{"formula": "TaCu2Co3Al3", "sg": "Amm2", "xc": "mBEEF", "DOS near EF (about ±0.4 eV) [states/eV per atom]": 0.565}
{"formula": "Y2Pt9Ag", "sg": "P4/mmm", "case": "neutral Pt-on-Y antisite (PtY), 24-atom cell", "xc": "HSE", "DOS near EF (about ±0.4 eV) [states/eV per atom]": 0.713}